Computed values

At the r²SCAN level, Li2AsP (P21/c, no. 14) shows a formation enthalpy of -0.58 eV/atom.
At the HSE06+D3, of the electrons alone, at long wavelengths level, PtSe2 (R-3m, no. 166) shows a double refraction of 1.367 and an optical refractive index of 3.456.
At the r2SCAN+rVV10 level, the (103) surface of Cu3Au2 (I4/mmm) shows an E_surf of 1.63 J/m^2. Measurements on Cu0.6Au0.4 (alloy) find a mean surface energy of 0.93 J/m² (1123 K).
At the r²SCAN level, the (110) surface of L10 MnIr (P4/mmm) shows an E_surf of 2.80 J/m^2.